Computed values

Task: estimate the r²SCAN ΔSCF on r²SCAN+rVV10 geometries result for a surface Zr atom (bonded to 6 O, and to S of the adsorbate; 1.1 Å below the adsorbate-free surface's top heavy atom) beside intact adsorbed BuSH on clean m-ZrO2(-111) (coverage 0.75 × 10¹⁴ cm⁻²) (remark: its lab check passed, but had no case like this; its calibration, in a metal, may not carry over; at best metastable, as a reacted form is lower; less sure for a transition metal in a compound).
Answer: core-level Zr 3d5/2 binding energy (from the vacuum level of the adsorbate-free surface, calibrated to one measured line) 186.80 eV